Simulation summary

* PbSn2ZnSe3S (space group Cm): HSE06 hole effective mass (harmonic mean over directions) 0.411 m_e, maximum phonon frequency at Γ (simulation cell) 248.3 cm^-1, ΔH_mix relative to PbSn2ZnS4 (Cm) and PbSn2ZnSe4 (Cm) 6.787 meV/atom
* BaScAgSe3 (space group Cmcm): r2SCAN+D3(BJ) hole effective mass (harmonic mean over directions) 0.438 m_e
* Rb3LuCl6 (space group R-3): PBEsol (remark: doubtful: two programs disagree under PBEsol) hole effective mass (harmonic mean over directions) 4.546 m_e
* AgInC4P2N2 (space group Cmm2): PBEsol hole effective mass (harmonic mean over directions) 2.099 m_e
* YCuHfS4 (space group Imma): GAM hole effective mass (harmonic mean over directions) 0.415 m_e
* Gd3GaO6 (space group R3): r2SCAN (remark: doubtful) hole effective mass (harmonic mean over directions) 3.050 m_e
* MgPb2Zn2Se5 (space group I-4m2): HISS (remark: doubtful) hole effective mass (harmonic mean over directions) 0.756 m_e
* YAgS2 (space group P2/m): LDA hole effective mass (harmonic mean over directions) 0.405 m_e
* Hf2PtS2Se4 (space group P3m1): r2SCAN+rVV10 hole effective mass (harmonic mean over directions) 0.282 m_e, G_VRH 27.66 GPa, E_VRH 67.34 GPa, elastic stiffness constant C11 147.3 GPa, elastic stiffness constant C12 33.21 GPa
* ordered Sr0.8Ca0.2S (space group I4/mmm): WC hole effective mass (harmonic mean over directions) 0.486 m_e
* Ba2Sr2O3 (space group Cmm2): r2SCAN hole effective mass (harmonic mean over directions) 0.922 m_e, maximum phonon frequency at Γ (simulation cell) 348.3 cm^-1, ΔH_mix relative to Ba4O3 (P-43m) and Sr4O3 (P-43m) 9.272 meV/atom
* BaCaH2N2 (space group I41md): PBEsol+D3 (remark: doubtful) hole effective mass (harmonic mean over directions) 0.802 m_e
* Tl4Au4Se2TeS (space group Imm2): r2SCAN hole effective mass (harmonic mean over directions) 0.584 m_e
* AgCdIrH6 (space group F-43m): BLYP+D3(BJ)+SOC hole effective mass (harmonic mean over directions) 1.183 m_e, elastic stiffness constant C11 92.10 GPa, elastic stiffness constant C12 67.72 GPa, elastic stiffness constant C44 -3.11 GPa
* Rb2TlInTe2 (space group Pm): PBEsol hole effective mass (harmonic mean over directions) 0.701 m_e, G_VRH 6.08 GPa, E_VRH 16.07 GPa, maximum phonon frequency at Γ (simulation cell) 126.6 cm^-1, ν (Hill average) 0.322, longitudinal wave velocity of the polycrystalline aggregate 2.131 km s⁻¹
* ordered CuBr0.5I0.5 (space group P4_2cm): r2SCAN+D3(BJ) hole effective mass (harmonic mean over directions) 0.816 m_e
* Ga2AlB2N5 (space group Cm): r2SCAN (remark: doubtful) hole effective mass (harmonic mean over directions) 0.797 m_e
* NaSrSCl (space group R3m): r2SCAN (remark: doubtful) hole effective mass (harmonic mean over directions) 1.614 m_e
* KMg4Sb3 (space group P4/mmm): PBEsol hole effective mass (harmonic mean over directions) 0.442 m_e, G_VRH 8.15 GPa, E_VRH 21.91 GPa, elastic stiffness constant C11 61.61 GPa, elastic stiffness constant C12 9.64 GPa
* BeCdSSe (space group Pmm2): vdW-DF3-opt1 hole effective mass (harmonic mean over directions) 0.350 m_e
* Cs3AuI2 (space group I4/mmm): N12 hole effective mass (harmonic mean over directions) 1.429 m_e, G_VRH 4.04 GPa, E_VRH 10.29 GPa, elastic stiffness constant C11 12.76 GPa, elastic stiffness constant C12 7.81 GPa
* MgPb3Sn2Se6 (space group P3m1): r2SCAN (remark: doubtful: the gap is so narrow that the bands may be inverted) hole effective mass (harmonic mean over directions) 0.132 m_e
* Ag2CdGeS2Se2 (space group Fmm2): mBJ (remark: doubtful) hole effective mass (harmonic mean over directions) 0.930 m_e
* Ti2HgBr4 (space group C2/m): r2SCAN (remark: doubtful: the gap is so narrow that the bands may be inverted) hole effective mass (harmonic mean over directions) 1.587 m_e